First-principles data

[RPBE] Pd impurity in the bcc-Mo Σ3(110) twist GB, areal solute density 1/0.84 nm⁻² (remark: only its sign in r2SCAN was checked against measurements): change in ideal work of separation per segregant atom, Rice-Wang thermodynamic model, segregant at its most favourable site on either fracture surface (negative if embrittling) = -1.03 eV
[RPBE] solute N at the Σ9 (111)/(-1-15) asymmetric grain boundary ([1-10] tilt axis) in fcc copper, areal solute density 1/1.00 nm⁻² (remark: only its sign in r2SCAN was checked against measurements): change in ideal work of separation per segregant atom, Rice-Wang thermodynamic model, segregant at its most favourable site on either fracture surface (negative if embrittling) = -0.98 eV